* reaction Ir(cod)(Cp)* → Ir(cod)* + (Cp)* on Ir(111) precovered with 5.6 CO per nm², 1.61 nm² cell, cod: 1,5-cyclooctadiene: rev-vdW-DF2 (remark: this method missed its lab check on clean surfaces' barriers; the path may rise further; any barrier to entering the layer is left out; only an estimate, as no saddle converged) energy of the transition state relative to the gas-phase reactant -0.59 eV